Compound	Space group	System	Method	Remark	Valence band maximum below the vacuum level [eV]
MgZnS2	Pmc21	(010) surface, 6.8 Å film	PBEsol+D3	-	6.3
(010) Cd3Hg2STe4 surface	P1	t_film = 9.0 Å	HSE06	-	5.7
(110) half-Heusler LiGaSi surface	-	t_film = 4.1 Å	HSE06	-	3.6
scandium silver tin sulfide ScAgSnS3	Cmcm	(010) surface, t_film = 20.5 Å	r2SCAN	-	5.2
BaHfS3	Pnma	(001) surface, 6.9 Å film	SG4	doubtful: the cells may differ in a second way, such as a distortion that only some of them made, so their differences needn't come from the stated change	5.9
francium lutetium sulfide FrLuS2	-	slab model of the (11-20) surface, slab thickness of about 8 Å, indexed in the ordered cell, Fr atoms nearest the surface replaced with K	PBEsol	-	4.5
(11-20) KCrSeTe surface	R3m	t_film = 5.9 Å	PBEsol	-	3.5
CaMgGe	Pnma	(001) surface, 4.1 Å film	LDA	-	2.7